Calculated properties

wurtzite-type AlN with magnesium substituted on 8.33% and hafnium on 8.33% of the cation sites ((0001) film at +2% biaxial strain, one quasi-random Al40Mg4Hf4N48 cell, uniform polarization reversal through the layered hexagonal structure) was studied in r2SCAN+rVV10 (remark: not checked against measurements), where its polarization switching barrier equals 191.8 meV per formula unit, its end-point energy difference of the switching path (final minus initial) at fixed dopant arrangement equals 1.6 meV per formula unit and its P_s along c (ΔP/2) equals 113.1 μC/cm².